Calculated properties

low-density a-InGaZnO4 model with ρ = 5.24 g·cm⁻³, In atom (bonded to 4 O; 3.07 Å from the defect) at interstitial H (charge +1; as a hydroxyl; nearest metals Ga at 2.5 Å, Ga at 2.6 Å, Zn at 2.6 Å, In at 2.7 Å and Ga at 2.9 Å) | HSE06 on r²SCAN geometries (remark: such values missed their lab check, which had only other elements; a learned potential made the glass) | ¹¹⁵In quadrupole coupling C_Q (eQV_zz/h) 302 MHz